Q: What does rev-vdW-DF2 give for Co(CO)3(NO) adsorbed on the Ir(111)(2×2)-O surface with O in fcc hollows at 1/4 ML (molecular adsorption, coverage 0.98 nm⁻²) (remark: partly dissociated, with a bond stretched by over 18%; at best metastable, as a reacted form is lower in r2SCAN+rVV10)?
A: The shortest N(adsorbate)-Ir(surface) bond length is 1.96 angstrom.

Q: What does PBEsol ΔSCF on HSE06 geometries give for a Si atom (bonded to 4 O at 1.59 to 1.63 Å; 2.7 Å from the defect's centre; 2.2 Å into the amorphous SiO2 from the interface) at an O vacancy (charge +2; 3.0 Å into the amorphous SiO2 from the interface) in a stack of amorphous SiO2 film on amorphous InGaZnO4 (remark: atoms' shifts narrowly missed their lab check; one small model of the interface; includes a wider rearrangement of the stack; atoms move off their sites; the frozen core made Si's shifts 12% too large in test molecules; not converged with the cell's size)?
A: The Si 2p core-level shift relative to the same atom in the defect-free structure is 0.29 eV and the Si 2p binding-energy shift excluding final-state screening, vs. the same atom with no defect is 0.27 eV.